First-principles data

Pb₃SSeTe (P3m1), As dopant on a Se site (site 2 of 2), site fraction 1/6 by GGA-PBEsol (remark: doubtful) → total spin magnetic moment of the cell 0.264 μ_B, highest spin moment of any atom 0.059 μ_B